Computed values

We ran r2SCAN+rVV10 on Sr2CaIn2Bi4 (C2/m) and found that its E_f is -0.7 eV atom⁻¹.